First-principles data

- Cs2AuBr7 [I4/mmm]: r²SCAN+rVV10 density of states effective mass for electrons 1.4 m_0, electron effective density of states (Nc) at 300 K 4.4e+19 cm^-3, CB1–CB2 separation 0.71 eV, effective mass of holes 0.77 m_0, m_dh* 8.0 m_0, 300 K effective density of valence-band states N_V 5.6e+20 cm^-3
- GaAlS3 (gallium aluminum sulfide) [Cc]: r2SCAN density of states effective mass for electrons 0.43 m_0, electron effective density of states (Nc) at 300 K 7.1e+18 cm^-3, CB1–CB2 separation 0.23 eV, effective mass of holes 1.7 m_0, m_dh* 3.8 m_0, 300 K effective density of valence-band states N_V 1.9e+20 cm^-3
- C8H6Br2O [P2_12_12_1]: r²SCAN+rVV10 density of states effective mass for electrons 7.5 m_0, electron effective density of states (Nc) at 300 K 5.2e+20 cm^-3, CB1–CB2 separation 0.00 eV, effective mass of holes 18 m_0, m_dh* 16 m_0, 300 K effective density of valence-band states N_V 1.6e+21 cm^-3
- C22H18CuN2O18Yb2 [P-1]: r²SCAN+rVV10 density of states effective mass for electrons 18 m_0, electron effective density of states (Nc) at 300 K 1.9e+21 cm^-3, splitting between the lowest CB and the next like-spin CB 0.00 eV, energy separation to the opposite-spin conduction band minimum 1.58 eV, effective mass of holes 35 m_0, m_dh* 7.1 m_0